Within transition-state theory on optB88-vdW//r²SCAN+rVV10, the reaction O-H* + Ru(dmpd)2 → O-Ru(dmpd)* + Hdmpd (Ru(dmpd)2 = bis(2,4-dimethylpentadienyl)ruthenium) at a full inhibitor layer of (dimethylamino)trimethylsilane (bound by SiMe3(NMe2) + H* → SiC3H9* + C2H7N; 0.7 per nm²) on methylated amorphous SiO2 with 2.8 Si-CH3/nm² and 1.4 OH/nm² (model of SiOCH) (1.45 nm² supercell, gas pressure 10 Pa) (remark: not checked against measurements; one patch of a glass that a learned potential made; the slab may have a lower form; with estimated vibrations) is found to have a log10 of the net turnover frequency in s⁻¹ at 150 °C, neglecting competing reactions of -7.9, a log10 of the net turnover frequency in s⁻¹ at 250 °C, neglecting competing reactions of -6.6 and a log10 of the net turnover frequency in s⁻¹ at 350 °C, neglecting competing reactions of -5.7.